BaPbSn<sub>2</sub>O<sub>6</sub> (space group Imm2)
functional: DFT (PBEsol)
m<sub>e</sub>*: 0.52 mₑ